According to PET-OMat-S (machine-learned potential), In2GaAlO6 (space group P-6m2) (-0.75% biaxial strain in the (0001) plane) has a mean atomic volume of 11.5 Å^3/atom. At the DFT (PBE) level, ordered CuGa0.5Al0.5S2 (space group No. 82) shows a mean atomic volume of 19.0 Å^3/atom.